DFT results

SevenNet-l3i5 (machine-learned potential) predicts that CoSiZr2 (space group Pmc2_1, #26) has a lowest optical phonon at the zone centre (negative if imaginary) of 73.48 cm⁻¹. DFT (PBEsol) gives Sb5Sc4Ti (space group I4/mmm, #139) a lowest optical phonon at the zone centre (negative if imaginary) of 39.85 cm⁻¹. DFT (PBEsol) predicts that Fe2Hf3Si4 (space group C2/m, #12) has a lowest optical phonon at the zone centre (negative if imaginary) of 95.89 cm⁻¹. r2SCAN meta-GGA predicts that CrIrAl2 (space group Fm-3m) has a lowest optical phonon at the zone centre (negative if imaginary) of 175.3 cm⁻¹. DFT (PBEsol) gives CoMoTaTi (space group F-43m, #216) a lowest optical phonon at the zone centre (negative if imaginary) of 183.3 cm⁻¹. SevenNet-0+D3(BJ) (machine-learned potential) gives CuSTeY (space group P2_1/c, #14) a lowest optical phonon at the zone centre (negative if imaginary) of 52.47 cm⁻¹. DFT (PBEsol) predicts that Al4Cu3Ir4Mo (space group C2, #5) has a lowest optical phonon at the zone centre (negative if imaginary) of 69.53 cm⁻¹. DFT (PBEsol) gives BiSbSnZn (space group R3m, #160) a lowest optical phonon at the zone centre (negative if imaginary) of 27.19 cm⁻¹. PET-OMAD-S (machine-learned potential) gives CaS3Sn2 (space group I4/mmm, #139) a lowest optical phonon at the zone centre (negative if imaginary) of 48.04 cm⁻¹. DFT (PBEsol) gives HfTa5W6 (space group Immm, #71) a lowest optical phonon at the zone centre (negative if imaginary) of 107.3 cm⁻¹. DFT (PBEsol) predicts that ZrPdSn (space group P63/mmc) has a lowest optical phonon at the zone centre (negative if imaginary) of -41.62 cm⁻¹. DFT (PBEsol) gives InZr3 (space group P6_3/mmc, #194) a lowest optical phonon at the zone centre (negative if imaginary) of 84.13 cm⁻¹. PET-OMat-S (machine-learned potential) gives Au2RhSc3 (space group P4/mmm, #123) a lowest optical phonon at the zone centre (negative if imaginary) of 51.15 cm⁻¹. SevenNet-0 (machine-learned potential) predicts that KLiTe2Zn (space group C2/m, #12) has a lowest optical phonon at the zone centre (negative if imaginary) of 30.94 cm⁻¹. SevenNet-0 (machine-learned potential) predicts that GeSe2Te3Y6 (space group C2/m, #12) has a lowest optical phonon at the zone centre (negative if imaginary) of 29.72 cm⁻¹. DFT (PBEsol) predicts that Pd2Pt4V (space group C2/m, #12) has a lowest optical phonon at the zone centre (negative if imaginary) of 102.2 cm⁻¹. PET-MAD-S 1.6 (machine-learned potential) predicts that B5As3Sb2 (space group C2) has a lowest optical phonon at the zone centre (negative if imaginary) of 155.8 cm⁻¹. DFT (PBEsol) gives CCr3Ga (space group Cmcm, #63) a lowest optical phonon at the zone centre (negative if imaginary) of 138.9 cm⁻¹. DFT (PBEsol) gives HfNiY (space group P4/nmm, #129) a lowest optical phonon at the zone centre (negative if imaginary) of 79.99 cm⁻¹. DFT (PBEsol) gives TiMnFePt (space group F-43m) a lowest optical phonon at the zone centre (negative if imaginary) of 178.6 cm⁻¹. DFT (PBEsol) gives AuBa2Se (space group Pmmn, #59) a lowest optical phonon at the zone centre (negative if imaginary) of 32.87 cm⁻¹. PET-OMAD-S (machine-learned potential) gives GeRuSi (space group P4/nmm, #129) a lowest optical phonon at the zone centre (negative if imaginary) of -62.89 cm⁻¹. PET-OMat-S (machine-learned potential) gives Al2C2MnMo3 (space group P3m1, #156) a lowest optical phonon at the zone centre (negative if imaginary) of 74.43 cm⁻¹. MACE-MPA-0 (machine-learned potential) predicts that CMo3NTa (space group Imm2, #44) has a lowest optical phonon at the zone centre (negative if imaginary) of 72.73 cm⁻¹.